Simulation summary

a-HfF₄, reaction Hf* + 4 F* + 3 HBr(g) → Hf vacancy + HfFBr3(g) + 3 HF(g) at a top Hf atom (originally bonded to 6 F), 1.39 nm² cell
functional: r2SCAN+rVV10
remark: this method missed its lab check on which materials etch; one site of one small amorphous model
energy of the overall reaction per atom removed: 3.55 eV

bulk solid LaF₃ (P-3c1), etch reaction LaF3(s) + 2 CH3COOH(g) → LaF(CH3COO)2(g) + 2 HF(g)
functional: r2SCAN+rVV10
energy of the overall reaction per atom removed: 4.26 eV

β-ZrF4(-111), reaction Zr* + 4 F* + 3 HCl(g) → Zr vacancy + ZrFCl3(g) + 3 HF(g) at a top Zr atom (originally bonded to 6 F), 1.80 nm² cell
functional: rev-vdW-DF2//r2SCAN+rVV10
remark: r2SCAN+rVV10 missed its lab check on which materials etch
energy of the overall reaction per atom removed: 2.70 eV

α-AlF₃(011̄2) with one extra AlF₃ formula unit, reaction Al* + 3 F* + 2 CH4(g) → AlF(CH3)2(g) + 2 HF(g) at the added Al atom (originally bonded to 5 F), 1.92 nm² cell
functional: RPBE//r2SCAN+rVV10
remark: r2SCAN+rVV10 missed its lab check on which materials etch
energy of the overall reaction per atom removed: 5.36 eV

(0001) surface of fluorinated α-Al₂O₃, 15.3 F atoms/nm², reaction Al* + 3 F* + 2 HNMe2(g) → Al vacancy + AlF(NMe2)2(g) + 2 HF(g) at a top Al atom (originally bonded to 3 O and 3 F), 1.37 nm² cell
functional: rev-vdW-DF2//r2SCAN+rVV10
remark: r2SCAN+rVV10 missed its lab check on which materials etch
energy of the overall reaction per atom removed: 5.92 eV

chlorinated m-HfO₂(1̄11) with 9.2 Cl/nm², reaction Hf* + 4 Cl* + CH3CN(g) → Hf vacancy + HfCl4(CH3CN)(g) at a top Hf atom (originally bonded to 4 O and 3 Cl), 1.31 nm² cell
functional: rev-vdW-DF2//r2SCAN+rVV10
remark: not checked against measurements; includes the strain of a crowded layer; may include a rearrangement of the surface
energy of the overall reaction per atom removed: 0.12 eV

fluorinated β-Ga2O3(010), with 11.6 F per nm², reaction Ga* + 3 F* + HCl(g) → Ga vacancy + GaF2Cl(g) + HF(g) at a top Ga atom (originally bonded to 3 F and 2 O), 1.37 nm² cell
functional: RPBE//r2SCAN+rVV10
remark: r2SCAN+rVV10 missed its lab check on which materials etch; the surface is metastable, as it has a lower form
energy of the overall reaction per atom removed: 1.81 eV

bulk solid In₂O₃ (Ia-3), etch reaction 1/2 In2O3(s) + 3 HCl(g) + N2H4(g) → InCl3(N2H4)(g) + 1.5 H2O(g)
functional: HSE06-D3(BJ)//r2SCAN+rVV10
remark: only r2SCAN+rVV10 has a lab check's verdict; the last uptake includes an O atom's return to its site
energy of the overall reaction per atom removed: -1.61 eV

(100) surface of β-ZrF₄, reaction Zr* + 4 F* + 2 Sn(acac)2(g) → Zr vacancy + ZrF2(acac)2(g) + 2 SnF(acac)(g) at a top Zr atom (originally bonded to 6 F), 1.54 nm² cell
functional: RPBE//r2SCAN+rVV10
remark: r2SCAN+rVV10 missed its lab check on which materials etch
energy of the overall reaction per atom removed: -0.18 eV

(101̄4) surface of MgCl₂, reaction Mg* + 2 Cl* + NH3(g) → Mg vacancy + MgCl(NH2)(g) + HCl(g) at a top Mg atom (originally bonded to 5 Cl), 1.56 nm² cell
functional: r2SCAN+rVV10
remark: this method missed its lab check on which materials etch
energy of the overall reaction per atom removed: 4.90 eV

a-AlOF, reaction Al* + 3 F* + 2 H2(g) → Al vacancy + AlH2F(g) + 2 HF(g) at a top Al atom (originally bonded to 4 F and 2 O), in a rebuilt form of the surface, 1.39 nm² cell
functional: rev-vdW-DF2//r2SCAN+rVV10
remark: r2SCAN+rVV10 missed its lab check on which materials etch; one site of one small amorphous model
energy of the overall reaction per atom removed: 7.95 eV

bulk solid ScF₃ (Pm-3m), etch reaction ScF3(s) + HI(g) → ScF2I(g) + HF(g)
functional: HSE06-D3(BJ)//r2SCAN+rVV10
remark: only r2SCAN+rVV10 has a lab check's verdict
energy of the overall reaction per atom removed: 3.78 eV

(101̄0) surface of LaCl₃, reaction La* + 3 Cl* + THF(g) → La vacancy + LaCl3(THF)(g) at a top La atom (originally bonded to 8 Cl), 1.96 nm² cell
functional: RPBE//r2SCAN+rVV10
remark: not checked against measurements
energy of the overall reaction per atom removed: 1.34 eV

InF3(01-12), reaction In* + 3 F* + PMe3(g) → In vacancy + InF3(PMe3)(g) at a top In atom (originally bonded to 6 F), 1.17 nm² cell
functional: ωB97M-V//r2SCAN+rVV10
remark: not checked against measurements
energy of the overall reaction per atom removed: 3.25 eV

bulk solid Y₂O₃ (Ia-3), etch reaction 1/2 Y2O3(s) + 3 HCOOH(g) → Y(HCOO)3(g) + 1.5 H2O(g)
functional: r2SCAN+rVV10
energy of the overall reaction per atom removed: 0.51 eV

bulk solid NiCl₂ (R-3m), etch reaction NiCl2(s) + 2 iPrOH(g) → Ni(OiPr)2(g) + 2 HCl(g)
functional: rev-vdW-DF2//r2SCAN+rVV10
remark: only r2SCAN+rVV10 has a lab check's verdict
energy of the overall reaction per atom removed: 3.08 eV